First-principles data

compound & symmetry & theory & magnetization M [Bohr magnetons per atom] & experimental value \\
\hline
cubic MnSe₂ & No. 205 & HSE06 hybrid DFT & 0.34 & MnSe2 (P-3m1): saturation moment per atom 1.3 μB (monolayer, film, approximate, MBE-grown on GaSe-seeded GaAs) \\